Calculated properties

| Compound | Symmetry | Functional | Remark | Magnetic moment per atom [μB/atom] |
|---|---|---|---|---|
| tetragonal Al4MnRu5 | P4/mmm, tetragonal | r²SCAN | - | 0.00 |
| rhombohedral BiO6SbSr2 | R-3, rhombohedral | r²SCAN | - | 0.00 |
| tetragonal As4HgMgSn2 | I-4, tetragonal | r2SCAN+rVV10 | - | 0.00 |
| orthorhombic GeO3Sr | P212121, orthorhombic | r²SCAN | - | 0.00 |
| fluorite-type Al2Cu | Fm-3m, cubic | GGA-PBEsol | - | 0.00 |
| orthorhombic Ge3Se2Te | Cmc21, orthorhombic | HSE06+D3 | - | 0.00 |
| monoclinic As16Mg16P15SbSn16 | C2, monoclinic | HSEsol | - | 0.00 |
| rhombohedral C2CrTi | R-3m, rhombohedral | r²SCAN | the magnetic order is undecided | 0.45 |
| orthorhombic BeGd2Si3 | Fmmm, orthorhombic | r²SCAN | - | 0.00 |
| rhombohedral HOSc | R-3m, rhombohedral | vdW-DF3-opt2 | - | 0.00 |
| monoclinic CdPd2Si | P21, monoclinic | r²SCAN | - | 0.00 |
| orthorhombic AsHfZr | Pnma, orthorhombic | r²SCAN | - | 0.00 |